DFT results

At the r2SCAN on HSE06 geometries level, the F-H pair (F(O)–H(i)) in baddeleyite (zirconium oxide) (charge +1, spin 1/2, on the O site with 3 Zr at a mean 2.09 Å, about C1 symmetry, nucleus: Zr with 6 O at 2.11 to 2.21 Å and 1 F at 2.23 Å, with the most spin) (remark: hardly checked against measurements for such a metal; this charge is never the stable one; much of the isotropic part may be the PAW potential's error; the isotropic part is numerically unsure by about 3 MHz; the orbital term is left out, and may be large; the isotropic part lacks core polarization; in a test radical the isotropic part was over 25% off the all-electron value) shows a ⁹¹Zr Fermi contact term A_iso of 53.9 MHz.

At the DD-PBE0 on HSE06 geometries level, substitutional C on the O site (CO) in ordered Hf0.5Zr0.5O2 in Pc (polar orthorhombic phase, Hf and Zr in alternate (001) planes, charge +3, spin 1/2, on the O site with 2 Hf and 2 Zr at a mean 2.19 Å, about C1 symmetry, nucleus: Zr with 6 O at 2.06 to 2.19 Å and 1 C at 2.32 Å, 2.32 Å from the atom with the most spin) (remark: the isotropic part is numerically unsure by about 3 MHz; the isotropic part lacks core polarization) shows a ⁹¹Zr Fermi contact term A_iso of -2.93 MHz.